Simulation summary

Crystal; Symmetry; Case; Functional; HSE06 hole DOS mass [m₀]
Ga₂GeTe; I-42d; carriers: holes; HSE06 with spin-orbit coupling where it matters, at 300 K; 0.28